Simulation summary

At the r2SCAN+U level, KPaVO4 (Imma) shows an E(VB) − E(VB−1) in the spin channel of the valence-band maximum of 0.03 eV. According to DFT-r2SCAN, monoclinic CrMoC (P2₁/c) has a Fermi-level density of states of 0.64 per eV per atom. According to r2SCAN with spin–orbit coupling, VRh5In4 (P4/mmm) has a magnetocrystalline anisotropy coefficient of 0.16 MJ/m³ and an E_MCA of 0.16 meV per magnetic atom. According to r2SCAN+U shifted to the HSE06 gap, tetragonal FeLaBaO₄ (I4mm) has a threshold energy for direct absorption of 1 per micrometer of 3.68 eV, a calculated blueshift of the absorption onset from the bandgap of 0.20 eV, a threshold energy for direct absorption of 10 per micrometer of 4.35 eV, a direct absorption coefficient at 589 nm of 0.00 per μm and an ideal solar cell efficiency for a 0.5 μm thick absorber with direct absorption only of 0.7 %. According to r2SCAN+rVV10, rhombohedral HgPbNa₂Br₆ (R3) has a m_e* in the ab plane of 1.0 mₑ and an effective electron mass in the c direction of 0.84 mₑ. At the DFT-r2SCAN level, monoclinic KNbO₈P₂ (P2₁/c) shows a conduction-band density-of-states effective mass of 9.9 mₑ, an effective density of states for electrons at T = 300 K of 7.8e+20 cm⁻³, an energy distance from the lowest conduction band to the next of 0.00 eV, a m_h* of 17 mₑ, a hole DOS mass m_dh of 16 mₑ and an effective density of states at the valence band edge at 300 K of 1.6e+21 cm⁻³. According to DFT-r2SCAN, hexagonal Zn₂Cu₃Ca (P6/mmm) has an imaginary part of the interband dielectric function at 0.5 eV of 32, an imaginary part of the interband dielectric function at 0.75 eV of 61, an imaginary part of the interband dielectric function at 1 eV of 33, an imaginary part of the interband dielectric function at 1.25 eV of 18, an imaginary part of the interband dielectric function at 1.5 eV of 11 and an imaginary part of the interband dielectric function at 2 eV of 5.3. According to DFT-r2SCAN, orthorhombic Ga₃Hf₂ (Fdd2) has a Fermi-level density of states of 0.42 per eV per atom. According to r2SCAN+U, monoclinic Mn₂BaSi₂O₇ (C2/c) has an average electron effective mass of 0.45 mₑ. At the DFT-r2SCAN level, tetragonal Nb₃Si₂ (P4/mbm) shows a ρ × λ (worst axis) of 17.9 ×10⁻¹⁶ Ω m². According to DFT-r2SCAN, rhombohedral YLuN₂ (R3̄m) has a calculated VBM–CBM gap of 0.39 eV. According to r2SCAN+rVV10, orthorhombic AgLuBaSe₂S (Cmcm) has an Ag 4d electron count per atom (filled states) of 9.8, an Ag 4d-band center vs. VBM (occupied states) of -4.01 eV, a Ba 5p electron count per atom (filled states) of 6.0, a Ba 5p-band center vs. VBM (occupied states) of -12.78 eV, a Lu 5d electron count per atom (filled states) of 1.9 and a Lu 4f electron count per atom (filled states) of 14.